r2SCAN gives La0.54Nb0.36Y0.1O1.86 glass (remark: a learned potential made the glass) a static dielectric constant of 24.1.
r2SCAN gives Zn0.74Mg0.15Ge0.11O1.11 glass (remark: a learned potential made the glass) a static dielectric constant of 10.8.
r2SCAN predicts that HfScAlOxNy glass (Hf:Sc:Al = 70:18:12, O:N = 50:50) (remark: a learned potential made the glass) has a static dielectric constant of 26.4.
r2SCAN predicts that La0.36Hf0.35Nb0.29O1.965 glass (remark: a learned potential made the glass) has a static dielectric constant of 21.4.
r2SCAN gives amorphous Ga30Ge20Se50 (remark: a learned potential made the glass) a static dielectric constant of 16.1.
r2SCAN predicts that Si0.63Ca0.14Zn0.12B0.11O1.685 glass (remark: a learned potential made the glass) has a static dielectric constant of 5.85.
r2SCAN predicts that Te0.5Ge0.3S0.2 glass (remark: a learned potential made the glass) has a static dielectric constant of 20.5.
r2SCAN predicts that amorphous Ti43Ge30Al27 oxide (remark: a learned potential made the glass) has a static dielectric constant of 12.9.
r2SCAN predicts that amorphous Ti90Pb10 oxide (remark: a learned potential made the glass) has a static dielectric constant of 31.4.
r2SCAN gives Ga0.08Ge0.29Si0.21Te0.42 glass (remark: a learned potential made the glass) a static dielectric constant of 17.8.
r2SCAN predicts that La0.44Hf0.25Pb0.2Si0.11O1.58 glass (remark: a learned potential made the glass) has a static dielectric constant of 21.2.
r2SCAN predicts that B–N–H glass (46 at.% B, 46 at.% N and 8 at.% H, mass density 2.975 g cm⁻³) (remark: a learned potential made the glass) has a static dielectric constant of 8.12.
r2SCAN gives Ge0.08Si0.14Te0.42S0.36 glass (remark: a learned potential made the glass) a static dielectric constant of 13.4.
r2SCAN gives Ge0.12Si0.21Te0.38Se0.29 glass (remark: a learned potential made the glass) a static dielectric constant of 11.4.
r2SCAN predicts that amorphous Si64Al36 oxynitride with 20% N (remark: a learned potential made the glass) has a static dielectric constant of 6.41.
r2SCAN gives Sn0.08As0.2Te0.42Se0.3 glass (remark: a learned potential made the glass) a static dielectric constant of 23.7.
r2SCAN predicts that Si0.3Ga0.25Zn0.25W0.2O1.825 glass (remark: a learned potential made the glass) has a static dielectric constant of 8.53.
r2SCAN gives N0.55Si0.45 glass (mass density 2.654 g cm⁻³) (remark: a learned potential made the glass) a static dielectric constant of 8.51.
r2SCAN gives Al0.37Zn0.25Si0.24B0.14O1.495 glass (remark: a learned potential made the glass) a static dielectric constant of 7.60.
r2SCAN gives amorphous Si40Y28Al22B10 oxynitride with 15% N (remark: a learned potential made the glass) a static dielectric constant of 9.51.
r2SCAN predicts that ZrLaOxNy glass (Zr:La = 90:10, O:N = 50:50) (remark: a learned potential made the glass) has a static dielectric constant of 30.1.
r2SCAN gives HfOxNy glass (O:N = 70:30) (remark: a learned potential made the glass) a static dielectric constant of 21.4.
r2SCAN gives amorphous Ta68La32 oxide (remark: a learned potential made the glass) a static dielectric constant of 18.9.
r2SCAN gives amorphous Si95P5 oxide (remark: a learned potential made the glass) a static dielectric constant of 3.82.